First-principles data

With HSE06+SOC, we obtain for electrons in sulvanite Cu3NbTe4 (P-43m) a (S²σ/τ)_max at T = 300 K of 14 ×10¹⁰ W/(m K² s), a (S²σ/τ)_max at T = 600 K of 31 ×10¹⁰ W/(m K² s) and a (S²σ/τ)_max at T = 900 K of 45 ×10¹⁰ W/(m K² s).

Calculations on SrHg$_{2}$O$_{2}$Cl$_{2}$ (P2$_{1}$/c, #14) (at 600 K) with r²SCAN yield a frequency at 50% cumulative lattice thermal conductivity for 100 nm grains of 28 cm^-1 and a frequency at 90% cumulative lattice thermal conductivity for 100 nm grains of 101 cm^-1.

Calculations on electrons in HgAl2Se4 (Fd-3m) with HSE06+SOC yield a Seebeck coefficient at 900 K and a carrier concentration of 1e+18 cm⁻³ of -328 μV/K and a Seebeck coefficient at 900 K and a carrier concentration of 1e+19 cm⁻³ of -155 μV/K.

With r²SCAN+SOC, we obtain for holes in CdC10N2H8I2 (Cmmm) a (S²σ/τ)_max at T = 300 K of 14 ×10¹⁰ W/(m K² s), a (S²σ/τ)_max at T = 600 K of 19 ×10¹⁰ W/(m K² s) and a (S²σ/τ)_max at T = 900 K of 21 ×10¹⁰ W/(m K² s).

With r²SCAN and r²SCAN+rVV10, we obtain for MgCdTe2 (Pmc21) an optical dielectric constant of 5.97, an ε$_{0}$ − ε$_{∞}$ of 2.58, a RI of 2.44, a n$_{max}$ − n$_{min}$ of 0.025, a reflectance R (hν < E$_{g}$) of 0.176 and an α$_{e}$ of 20.3 Å³ per formula unit.

With r²SCAN, we obtain for NiCu3 (I4/mmm) a Drude plasma frequency of 6.2 eV, an rms electron speed at E$_{F}$ of 0.63 ×10⁶ m/s, a DOS at E$_{F}$ summed over both spin channels of 0.41 per eV per atom, an Eliashberg coupling constant λ of 0.08, a transport electron-phonon coupling constant of 0.09 and an energy below which phonons contribute 50% of the transport coupling constant λ$_{tr}$ of 21 meV.

With r²SCAN, we obtain for ZnGa$_{2}$Se$_{2}$S$_{2}$ (P1, #1) (remark: signs depend on the cell's orientation) an EO coefficient r52 of 2.94 pm/V, an EO coefficient r41 of 2.93 pm/V, an EO coefficient r63 of 2.87 pm/V, an EO coefficient r43 of 0.53 pm/V, an EO coefficient r32 of 0.44 pm/V and an EO coefficient r22 of 0.36 pm/V.

With r²SCAN, we obtain for Y$_{6}$MoO$_{12}$ (R-3, #148) (at 300 K) a third-order anharmonic force in classically sampled thermal configurations as a percent of the harmonic force of 15, a 4ph percentage of the scattering rate of heat-carrying modes of 10 and a 100 × κ$_{C}$/(κ$_{P}$ + κ$_{C}$) of 15.